Calculated properties

aluminum antimonide [P63/mmc], (0001) biaxial strain, ε_∥ = +2%, ε_⊥ = 0 | DFT-LDA (remark: doubtful) | energy relative to the unstrained cell: 7.522 meV/atom